DFT results

When CaLaPt2P2 [P-3m1] is calculated with DFT (r2SCAN), the average interband ε2 from 800 to 2500 nm is 21.8, the volume-normalized absorption cross-section of a small spherical particle in water, averaged over λ = 700–1350 nm is 6.6 μm² per μm³ and the volume-normalized absorption cross-section of a small spherical particle in water, averaged over λ = 400–700 nm is 19.3 μm² per μm³.

When Ca2RhCu3 [R-3m] is calculated with DFT (r2SCAN), the average interband ε2 from 800 to 2500 nm is 38.0, the volume-normalized absorption cross-section of a small spherical particle in water, averaged over λ = 700–1350 nm is 5.1 μm² per μm³ and the volume-normalized absorption cross-section of a small spherical particle in water, averaged over λ = 400–700 nm is 19.9 μm² per μm³.

We ran r2SCAN+rVV10 on Y6CoBi2 [Imm2] and found that its average interband ε2 from 800 to 2500 nm is 24.6, its volume-normalized absorption cross-section of a small spherical particle in water, averaged over λ = 700–1350 nm is 5.5 μm² per μm³ and its volume-normalized absorption cross-section of a small spherical particle in water, averaged over λ = 400–700 nm is 15.1 μm² per μm³.

We ran DFT (r2SCAN) on Ti3AlO [Cmcm] and found that its average interband ε2 from 800 to 2500 nm is 33.5, its volume-normalized absorption cross-section of a small spherical particle in water, averaged over λ = 700–1350 nm is 5.8 μm² per μm³ and its volume-normalized absorption cross-section of a small spherical particle in water, averaged over λ = 400–700 nm is 14.8 μm² per μm³.

When Fe5Pt [Cmmm] is calculated with DFT (r2SCAN), the average interband ε2 from 800 to 2500 nm is 31.1, the volume-normalized absorption cross-section of a small spherical particle in water, averaged over λ = 700–1350 nm is 4.9 μm² per μm³ and the volume-normalized absorption cross-section of a small spherical particle in water, averaged over λ = 400–700 nm is 16.3 μm² per μm³.

When Hf4PdCu [Cmmm] is calculated with DFT (r2SCAN), the average interband ε2 from 800 to 2500 nm is 35.7, the volume-normalized absorption cross-section of a small spherical particle in water, averaged over λ = 700–1350 nm is 4.6 μm² per μm³ and the volume-normalized absorption cross-section of a small spherical particle in water, averaged over λ = 400–700 nm is 12.6 μm² per μm³.

When Ca3Pt4Al7 [C2/m] is calculated with DFT (r2SCAN), the average interband ε2 from 800 to 2500 nm is 47.1, the volume-normalized absorption cross-section of a small spherical particle in water, averaged over λ = 700–1350 nm is 4.0 μm² per μm³ and the volume-normalized absorption cross-section of a small spherical particle in water, averaged over λ = 400–700 nm is 20.9 μm² per μm³.

We ran DFT (r2SCAN) on Nb2RuB2 [P4/mnc] and found that its average interband ε2 from 800 to 2500 nm is 44.2, its volume-normalized absorption cross-section of a small spherical particle in water, averaged over λ = 700–1350 nm is 4.3 μm² per μm³ and its volume-normalized absorption cross-section of a small spherical particle in water, averaged over λ = 400–700 nm is 10.0 μm² per μm³.

We ran DFT (r2SCAN) on Ca3Pt7Si4 [C2/m] and found that its average interband ε2 from 800 to 2500 nm is 34.8, its volume-normalized absorption cross-section of a small spherical particle in water, averaged over λ = 700–1350 nm is 5.5 μm² per μm³ and its volume-normalized absorption cross-section of a small spherical particle in water, averaged over λ = 400–700 nm is 16.3 μm² per μm³.

When Zr6MnBi2 [P-62m] is calculated with DFT (r2SCAN), the average interband ε2 from 800 to 2500 nm is 36.3, the volume-normalized absorption cross-section of a small spherical particle in water, averaged over λ = 700–1350 nm is 4.6 μm² per μm³ and the volume-normalized absorption cross-section of a small spherical particle in water, averaged over λ = 400–700 nm is 14.1 μm² per μm³.

When Bi12WO20 [I23] is calculated with DFT (r2SCAN), the average interband ε2 from 800 to 2500 nm is 5.7, the volume-normalized absorption cross-section of a small spherical particle in water, averaged over λ = 700–1350 nm is 12.72 μm² per μm³ and the volume-normalized absorption cross-section of a small spherical particle in water, averaged over λ = 400–700 nm is 2.5 μm² per μm³.

When Y4Ge2N [I4/mmm] is calculated with DFT (r2SCAN), the average interband ε2 from 800 to 2500 nm is 15.5, the volume-normalized absorption cross-section of a small spherical particle in water, averaged over λ = 700–1350 nm is 7.6 μm² per μm³ and the volume-normalized absorption cross-section of a small spherical particle in water, averaged over λ = 400–700 nm is 16.1 μm² per μm³.